Compound  Case  Method  Remark  Lower bound on the magnitude of the TS imaginary frequency [cm-1]
chlorine-passivated Si(100)-2×1 surface with one chlorine atom on each dimer atom  etch step Cl2(g) → Cl (on the site's neighbour Si) + Cl (on the site's own Si), with the surface's Si-Si parted (the first reaction of Cl2 near the Si-Si back bond of (*O)(*Si)(*SiCl)SiCl; O inserted in one of its back bonds), 1.18 nm² slab model  r2SCAN+rVV10  so low a frequency is only rough  100